DFT results

We ran DFT (r2SCAN) on tetragonal NbTi₂Sc (P4/mmm, no. 123) and found that its 400–700 nm absorption cross section per volume of a sphere in water in the small-particle limit is 15 μm²/μm³ and its 700–1350 nm absorption cross section per volume of a sphere in water in the small-particle limit is 5.5 μm²/μm³.
When orthorhombic ScLaSi₄ (Pbam, no. 55) is calculated with DFT (r2SCAN), the absolute value of eQV_zz/h at the scandium nucleus is 2.18 MHz and the highest ν_NQR(Sc) is 0.467 MHz.
We ran r²SCAN+rVV10 on CsCeAuTe3 (Cmcm) and found that its NN Au–Te separation is 2.74 Å, its NN Ce–Te separation is 3.06 Å and its NN Cs–Te separation is 3.79 Å.
We ran DFT (r2SCAN) on La3CuZn2 (Cmmm) and found that its average Bader volume per La atom is 25.1 Å3, its average Bader volume per Cu atom is 25.7 Å3 and its average Bader volume per Zn atom is 26.4 Å3.
When triclinic Co₂Y₅O₁₂ (P1, no. 1) is calculated with r²SCAN+U shifted to the HSE06 gap, the RI (long-wavelength limit) is 2.39, the electronic part of the relative permittivity (εel) is 5.70, the refractive index at a wavelength of 589 nm is 2.87, the Δn(λ → ∞) is 0.237, the Δn at 589 nm is 0.717 and the absorption threshold for vertical transitions at α = 1 μm⁻¹ is 1.82 eV.
When orthorhombic Pt₂CoS₄ (Imma, no. 74) is calculated with DFT (r2SCAN), the NN Co–S separation is 2.26 Å and the NN Pt–S separation is 2.31 Å.
We ran DFT (r2SCAN) on trigonal Ta₂MgPb₃O₉ (P3̄m1, no. 164) and found that its electron effective mass m* is 0.31 m_e.
When YRuGeSi (P21/m) is calculated with DFT (r2SCAN), the free-carrier plasma energy without interband screening is 3.75 eV, the lowest of the three principal unscreened plasma energies is 2.92 eV, the lowest bulk plasmon energy is 17.66 eV, the solar-weighted absorptance of an optically thick sample is 52 %, the visible transmittance T_vis at a film thickness of 10 nm is 31 % and the width of the photon-energy range with hyperbolic dispersion is 0.00 eV.
When rhombohedral La₈As₄PS₃ (R3̄m, no. 166) is calculated with r²SCAN+rVV10, the free-carrier plasma energy without interband screening is 3.87 eV, the lowest bulk plasmon energy is 1.30 eV, the width of the transparency window above the plasmon is 0.40 eV, the solar-weighted absorptance of an optically thick sample is 62 %, the visible transmittance T_vis at a film thickness of 10 nm is 56 % and the width of the photon-energy range with hyperbolic dispersion is 0.00 eV.
We ran DFT (r2SCAN) on orthorhombic ZnRb₂Ge (Cmcm, no. 63) and found that its energy above the ground-state hull is 0.0 meV per atom, its cohesive energy per atom is 1.89 eV/atom and its ρ_calc is 3.70 g/cm^3.
When trigonal Zr₃N₂ (P3̄m1, no. 164) is calculated with DFT (r2SCAN), the Drude plasma energy ħΩ_p is 3.48 eV, the Fermi velocity vF (rms) is 3.65 ×10⁵ m/s, the ρ0 × λ is 15.6 ×10⁻¹⁶ Ω m², the minimum unscreened plasma frequency is 3.40 eV, the highest plasma frequency ωp in any direction is 3.63 eV and the resistivity scaling figure of merit ρλ for the best axis is 14.1 ×10⁻¹⁶ Ω m².
When Ba6P2SBr2 (C2/m) is calculated with r²SCAN+rVV10, the number of electrons per f.u. not assigned to any atom is 0.39.
We ran DFT (r2SCAN) on LaSc2Ga3 (P4/mmm) and found that its L* (CIELAB colour) is 81, its a* (CIELAB colour) is 2, its colour coordinate b* is 2 and its C* value in CIELAB color space is 3.
When tetragonal GaRh₄Mg₂Ge (P4/mmm, no. 123) is calculated with DFT (r2SCAN), the avg. Im ε_inter for λ from 800 to 2500 nm is 20.
When monoclinic CoTi₄Zr (C2/m, no. 12) is calculated with DFT (r2SCAN), the NN Ti–Co separation is 2.47 Å and the NN Zr–Co separation is 2.76 Å.
We ran r²SCAN+U on LaTi(PO4)2 (C2) and found that its energy above the ground-state hull is 25 meV per atom and its ρ_calc is 4.04 g/cm^3.